LaRuH5 (space group Immm); AMSET without the carriers' screening of phonons (r²SCAN's bands fitted to HSE06's, with spin-orbit coupling); AMSET carrier mobility at a p-type doping level of 10¹⁹ cm⁻³ and T = 300 K: 18 cm2/V·s; inverse hole lifetime due to polar phonons in the impurity-free crystal at 300 K: 93.8 per ps; fraction of hole scattering due to polar phonons in the pure crystal at 300 K: 98 %